DFT results

Q: What does r²SCAN give for ErCr2Si2 (I4/mmm)?
A: The average QTAIM atomic volume of Er is 15.6 Å³, the average QTAIM atomic volume of Cr is 13.2 Å³ and the average QTAIM atomic volume of Si is 20.5 Å³.

Q: What does r²SCAN give for hexagonal In3Ag2RhMg3 (P-62m)?
A: The average QTAIM atomic volume of Mg is 6.7 Å³, the average QTAIM atomic volume of Rh is 23.7 Å³, the average QTAIM atomic volume of Ag is 28.7 Å³ and the average QTAIM atomic volume of In is 24.5 Å³.

Q: What does r²SCAN give for tetragonal Ga2Ni9Ge (P4/mmm)?
A: The average QTAIM atomic volume of Ni is 11.0 Å³, the average QTAIM atomic volume of Ga is 10.9 Å³ and the average QTAIM atomic volume of Ge is 12.3 Å³.

Q: What does r²SCAN give for monoclinic Nb3Li2Cl9 (C2/m)?
A: The average QTAIM atomic volume of Li is 4.1 Å³, the average QTAIM atomic volume of Nb is 13.8 Å³ and the average QTAIM atomic volume of Cl is 29.3 Å³.

Task: estimate the r²SCAN+rVV10 result for Y5Au2Te2 (Cmce).
Answer: average QTAIM atomic volume of Y 17.1 Å³, average QTAIM atomic volume of Au 35.8 Å³ and average QTAIM atomic volume of Te 42.3 Å³

Q: What does r²SCAN give for rhombohedral CuPtRh2 (R3m)?
A: The average QTAIM atomic volume of Rh is 13.9 Å³, the average QTAIM atomic volume of Pt is 15.8 Å³ and the average QTAIM atomic volume of Cu is 11.1 Å³.

Task: estimate the r²SCAN result for orthorhombic KBC4O8 (Cmcm).
Answer: average QTAIM atomic volume of K 19.9 Å³, average QTAIM atomic volume of B 1.2 Å³, average QTAIM atomic volume of C 4.5 Å³ and average QTAIM atomic volume of O 16.8 Å³

Q: What does r²SCAN+rVV10 give for monoclinic HfK2Br4Cl2 (C2/m)?
A: The average QTAIM atomic volume of K is 22.5 Å³, the average QTAIM atomic volume of Hf is 11.9 Å³, the average QTAIM atomic volume of Br is 37.6 Å³ and the average QTAIM atomic volume of Cl is 31.8 Å³.

Q: What does r²SCAN give for Heusler ZnNi2Ge?
A: The average QTAIM atomic volume of Ni is 11.4 Å³, the average QTAIM atomic volume of Zn is 10.5 Å³ and the average QTAIM atomic volume of Ge is 13.8 Å³.

Task: estimate the r²SCAN result for tetragonal AlMo4 (I4/m).
Answer: average QTAIM atomic volume of Mo 16.7 Å³ and average QTAIM atomic volume of Al 10.1 Å³

Q: What does r²SCAN+U+rVV10 give for trigonal NiAg2Cs3Cl9 (P-3m1)?
A: The average QTAIM atomic volume of Cs is 33.7 Å³, the average QTAIM atomic volume of Ag is 16.0 Å³, the average QTAIM atomic volume of Ni is 10.2 Å³ and the average QTAIM atomic volume of Cl is 26.8 Å³.

Task: estimate the r²SCAN result for La3Pt4Zn7 (C2/m).
Answer: average QTAIM atomic volume of La 20.7 Å³, average QTAIM atomic volume of Pt 25.0 Å³ and average QTAIM atomic volume of Zn 15.1 Å³

Task: estimate the r²SCAN+rVV10 result for monoclinic CuAcLaSe4 (P21/m).
Answer: average QTAIM atomic volume of La 21.4 Å³, average QTAIM atomic volume of Cu 13.6 Å³, average QTAIM atomic volume of Ac 24.5 Å³ and average QTAIM atomic volume of Se 29.9 Å³

Task: estimate the r²SCAN+rVV10 result for cubic AcNaCs2I6 (Fm-3m).
Answer: average QTAIM atomic volume of Cs 47.5 Å³, average QTAIM atomic volume of Na 9.3 Å³, average QTAIM atomic volume of Ac 25.9 Å³ and average QTAIM atomic volume of I 58.8 Å³

Q: What does r²SCAN+rVV10 give for rhombohedral PtRhBa2 (R3m)?
A: The average QTAIM atomic volume of Ba is 45.8 Å³, the average QTAIM atomic volume of Rh is 25.4 Å³ and the average QTAIM atomic volume of Pt is 28.2 Å³.

Q: What does r²SCAN give for orthorhombic MnMoW2B4 (Pmm2)?
A: The average QTAIM atomic volume of W is 13.0 Å³, the average QTAIM atomic volume of Mo is 12.2 Å³, the average QTAIM atomic volume of Mn is 9.1 Å³ and the average QTAIM atomic volume of B is 8.0 Å³.

Task: estimate the r²SCAN+rVV10 result for Cs2TiSe2S (P-1).
Answer: average QTAIM atomic volume of Cs 40.4 Å³, average QTAIM atomic volume of Ti 10.8 Å³, average QTAIM atomic volume of Se 45.9 Å³ and average QTAIM atomic volume of S 37.2 Å³

Task: estimate the r²SCAN+rVV10 result for monoclinic In2BeI4 (P21).
Answer: average QTAIM atomic volume of Be 2.6 Å³, average QTAIM atomic volume of In 31.7 Å³ and average QTAIM atomic volume of I 46.7 Å³

Task: estimate the r²SCAN+rVV10 result for C24H24N2O2 (P-1).
Answer: average QTAIM atomic volume of C 9.0 Å³, average QTAIM atomic volume of H 6.7 Å³, average QTAIM atomic volume of O 17.8 Å³ and average QTAIM atomic volume of N 21.2 Å³

Q: What does r²SCAN give for rhombohedral Zn2Au2Mg2Y (R-3m)?
A: The average QTAIM atomic volume of Y is 15.9 Å³, the average QTAIM atomic volume of Mg is 7.1 Å³, the average QTAIM atomic volume of Au is 34.7 Å³ and the average QTAIM atomic volume of Zn is 18.7 Å³.

Task: estimate the r²SCAN result for trigonal Rh2SrP2 (P3221).
Answer: average QTAIM atomic volume of Sr 17.8 Å³, average QTAIM atomic volume of Rh 19.2 Å³ and average QTAIM atomic volume of P 18.1 Å³

Q: What does r²SCAN give for monoclinic RhMg5 (C2/m)?
A: The average QTAIM atomic volume of Mg is 12.3 Å³ and the average QTAIM atomic volume of Rh is 54.9 Å³.

Q: What does r²SCAN+U give for Co(SO4)F (P-1)?
A: The average QTAIM atomic volume of Co is 7.4 Å³, the average QTAIM atomic volume of S is 3.4 Å³, the average QTAIM atomic volume of O is 14.8 Å³ and the average QTAIM atomic volume of F is 13.3 Å³.

Q: What does r²SCAN give for CaPtCd2 (Pnma)?
A: The average QTAIM atomic volume of Ca is 14.6 Å³, the average QTAIM atomic volume of Pt is 27.6 Å³ and the average QTAIM atomic volume of Cd is 23.7 Å³.

Q: What does r²SCAN+rVV10 give for monoclinic AgAcSrSe3 (P21/m)?
A: The average QTAIM atomic volume of Ag is 20.4 Å³, the average QTAIM atomic volume of Sr is 20.1 Å³, the average QTAIM atomic volume of Ac is 25.3 Å³ and the average QTAIM atomic volume of Se is 37.0 Å³.

Q: What does r²SCAN give for La2RhPd (C2/m)?
A: The average QTAIM atomic volume of La is 22.8 Å³, the average QTAIM atomic volume of Rh is 26.0 Å³ and the average QTAIM atomic volume of Pd is 27.1 Å³.

Q: What does r²SCAN give for monoclinic In2Ag2Cu (C2/c)?
A: The average QTAIM atomic volume of Cu is 13.8 Å³, the average QTAIM atomic volume of Ag is 19.0 Å³ and the average QTAIM atomic volume of In is 20.8 Å³.

Q: What does r²SCAN give for tetragonal IrGdBN (P4/nmm)?
A: The average QTAIM atomic volume of Gd is 15.3 Å³, the average QTAIM atomic volume of Ir is 17.3 Å³, the average QTAIM atomic volume of B is 4.9 Å³ and the average QTAIM atomic volume of N is 15.1 Å³.

Task: estimate the r²SCAN+U+rVV10 result for monoclinic Mn3Ca5Cl16 (Cm).
Answer: average QTAIM atomic volume of Ca 13.0 Å³, average QTAIM atomic volume of Mn 11.5 Å³ and average QTAIM atomic volume of Cl 32.8 Å³

Q: What does r²SCAN+rVV10 give for tetragonal AgLi2KI4 (I-42m)?
A: The average QTAIM atomic volume of K is 22.4 Å³, the average QTAIM atomic volume of Li is 4.7 Å³, the average QTAIM atomic volume of Ag is 23.3 Å³ and the average QTAIM atomic volume of I is 53.8 Å³.

Task: estimate the r²SCAN result for hexagonal Ga4Ni6La (P-6m2).
Answer: average QTAIM atomic volume of La 20.0 Å³, average QTAIM atomic volume of Ni 13.4 Å³ and average QTAIM atomic volume of Ga 13.6 Å³

Q: What does r²SCAN give for orthorhombic Tl5Nd3 (Cmcm)?
A: The average QTAIM atomic volume of Nd is 23.2 Å³ and the average QTAIM atomic volume of Tl is 31.7 Å³.